Computed values

1. Cl6CsRbScTl (F-43m): DFT (LDA) (remark: doubtful: the cell and its end members may not have kept one structure) energy of mixing from Cs2ScTlCl6 and Rb2ScTlCl6 in the Fm-3m structure 0.134 meV/atom
2. BN, Si_B defect in a sheet, 25% Si doping: HSEsol calculated widest gap near the Fermi level 1.952 eV, calculated gap between filled and empty levels 1.952 eV, net spin moment of the cell 1 μB, largest spin moment on one atom 0.255 μB